Crystal & Symmetry & System & Method & Result \\
\hline
CsRb3Cu2Sn2 & Pm & - & PBEsol & cell volume per atom 38 Å³ per atom \\
V$_{2}$TiZr$_{2}$N$_{5}$ & R3m & -0.75% axial strain in the [0001] direction & PBEsol & density of states N(E) averaged over approximately E$_{F}$ ± 0.2 eV 0.507 states/eV per atom; strain energy E$_{s}$ 0.573 meV atom⁻¹; longitudinal stress in uniaxial tension (+) or compression (−) -2.265 GPa \\
Zr$_{6}$CuZn & Pm-3 & - & PET-OMat-S (machine-learned potential) & lowest optical-branch frequency at the BZ center (negative for an imaginary mode) 94.12 cm-1 \\
HgZn$_{6}$S$_{7}$ & R3m & - & r2SCAN & ΔH$_{f}$ -0.9 eV atom⁻¹ \\
CoNi2Al & P4/mmm & - & AM05 & calculated energy band gap 0.0 eV \\
ordered Cs$_{0.5}$Li$_{1.5}$S & P-4m2 & - & HSE06 & cell volume per atom 24 Å³ per atom \\
LiSr$_{2}$AgO$_{4}$ & P4/mmm & - & LDA & m$_{e}$* 1.11 mₑ \\
CrTeO6 & P4/mmm, no. 123 & - & CHGNet 0.3.0 (machine-learned potential) & isotropic shear modulus μ (Hill approximation) 81.54 GPa; modulus of elasticity (Hill average) 203.4 GPa; elastic stiffness constant C$_{11}$ 401.5 GPa; elastic stiffness constant C$_{12}$ 8.78 GPa; elastic stiffness constant C$_{13}$ -14.94 GPa; elastic stiffness constant C$_{33}$ 447.3 GPa \\
MnBiO$_{4}$ & I4$_{1}$/amd & spin spiral, turn angle 90° & LDA & maximum local spin moment 1.568 μB; ΔE vs. the calculation with initially parallel spins 2.994 meV per Mn atom \\
Ba2Mg2Sb3 & C2/m & -0.5% uniaxial strain along [001] & PET-OMat-S (machine-learned potential) & cell volume per atom 35 Å³ per atom \\
LaPtGaSi & Cmcm & - & PBEsol & density of states N(E) averaged over approximately E$_{F}$ ± 0.2 eV 0.446 states/eV per atom; isotropic shear modulus μ (Hill approximation) 56.08 GPa; modulus of elasticity (Hill average) 144.1 GPa; Poisson's ratio (Hill) 0.284; v$_{L}$ (polycrystal) 4.565 km s⁻¹; S-wave velocity of the polycrystalline material 2.506 km s⁻¹ \\
ordered GeTe$_{0.5}$S$_{1.5}$ & C2 & -1% axial strain in the [010] direction & HSE06 & photon energy at which the absorption coefficient reaches 10 μm⁻¹ 3.179 eV; optical reflectivity at a wavelength of 589 nm 19.86 %; real refractive index (589 nm) 2.608; extinction coefficient κ (λ = 589 nm) 0.000; real refractive index (193 nm) 2.101; extinction coefficient κ (λ = 193 nm) 1.808 \\